Calculated properties

Task: estimate the r2SCAN ΔSCF on r2SCAN+rVV10 geometries result for a Cl atom (in AlCl2; bonded to Al) of the adsorbed product of the step O-H* + AlCl3 → O-AlCl2* + HCl on hydroxylated monoclinic HfO2 (001) facet with 7.6 μ-OH groups per nm² (coverage = 0.95/nm2) (remark: not checked against measurements; the product may have lower forms).
Answer: core-level Cl 2p3/2 binding-energy shift (relative to Cl bonded to Al in gaseous AlCl3) -2.90 eV, initial-state part of the Cl 2p3/2 shift (relative to Cl bonded to Al in gaseous AlCl3) -1.84 eV and final-state (screening) part of the Cl 2p3/2 shift (relative to Cl bonded to Al in gaseous AlCl3) -1.06 eV